First-principles data

Cd₂SbCl (R3̄m, rhombohedral), on the lattice of Cd2AsCl by r2SCAN -> density of states within about 0.2 eV of the Fermi energy 0.246 states/eV per atom, Fermi-surface average of v_F 7.381 10⁵ m/s
HfZr₃Si₄ (Pmm2, orthorhombic) by LDA -> density of states within about 0.2 eV of the Fermi energy 0.423 states/eV per atom